HSE06 gives O vacancy decorated with 2 H atoms near the amorphous HfO$_2$/amorphous In$_2$O$_3$ interface (2.0 Å from interface 1 on the amorphous HfO$_2$ side) (remark: one site in one model; includes a wider rearrangement of the stack; a lower structure may be missing; the passivant doesn't stay bonded at the defect; binding against interstitial H probably comes from the glass's unlike sites, not an attraction; not checked against measurements) an E$_b$ (positive = bound) vs. 2 isolated interstitial H atoms 5.4 Å into a-HfO$_2$, E$_F$ at midgap of a-In$_2$O$_3$ of 0.53 eV.